[r2SCAN+rVV10] free-standing (112) slab of tetragonal (P42/nmc) Hf0.5Zr0.5O2 with 8 cation layers, orientation given in the axes of a 3.6 × 3.6 × 5.2 Å cell, Hf planes alternating with Zr planes, 1 HF per surface, in-plane cell area 37 Å² (remark: not checked against measurements; it may have no barrier to the lower form; sensitive to the arrangement of H; only metastable): magnitude of the difference between its faces' vacuum levels = 0.10 eV
[LDA on r2SCAN+rVV10 geometries] free-standing (112) slab of tetragonal (P42/nmc) HfO2 with 8 cation layers, indexed with a = 3.6 Å, b = 3.6 Å, c = 5.2 Å, coverage of 1 HCl per 36 Å² on each surface (remark: not checked against measurements; it may have no barrier to the lower form; sensitive to the arrangement of H; only metastable): magnitude of the difference between its faces' vacuum levels = 0.01 eV
[r2SCAN+rVV10] vacuum-separated ZrO2 (110) slab containing 8 cation layers and constructed from the monoclinic structure (space group P21/c), each surface carrying 1 added HF per 39 Å² (remark: not checked against measurements; sensitive to the arrangement of H): magnitude of the difference between its faces' vacuum levels = 0.00 eV, change in ionisation energy from the bare film (from the bulk band edge, mean of both faces) = 1.57 eV
[PBEsol on r2SCAN+rVV10 geometries] unsupported 10-cation-layer slab model of the rutile (P42/mnm) TiO2 (001) surface, 12 adsorbed H2O per face in a 2×2 cell (84 Å²) (remark: not checked against measurements; some molecules are loosely bound and turn easily; sensitive to the arrangement of H): magnitude of the difference between its faces' vacuum levels = 0.03 eV
[r2SCAN+rVV10] free-standing α-Al2O3(0001) slab (corundum, R-3c) with 8 cation layers, indexed with a = 4.8 Å, b = 4.8 Å, c = 13.0 Å, coverage of 2 HF per 20 Å² on each surface (remark: not checked against measurements; sensitive to the arrangement of H): magnitude of the difference between its faces' vacuum levels = 1.49 eV, change in ionisation energy from the bare film (from the bulk band edge, mean of both faces) = -0.16 eV